Simulation summary

Crystal, Symmetry, Case, Method, Remark, Substitution energy [eV]
Cu11In9, P2/m, "Pb atom occupying an In lattice site (Pb_In) (site 1 of 5), sublattice concentration 1/18", r2SCAN+SOC, doubtful: it includes the strain energy of another functional's geometry, 0.91